compound & symmetry & functional & atomic volume [A^3/atom] \\
\hline
monoclinic BrH$_2$La & C2/m, no. 12 & r2SCAN+D3(BJ) & 18.5 \\
cubic CrH$_6$K$_2$Na & Fm$\bar{3}$m, no. 225 & r2SCAN & 13.3 \\
cubic Al$_4$Cu$_4$La$_3$ & I$\bar{4}$3m, no. 217 & PBEsol & 19.9 \\
hexagonal AsTa & P6$_3$/mmc, no. 194 & r2SCAN & 17.3 \\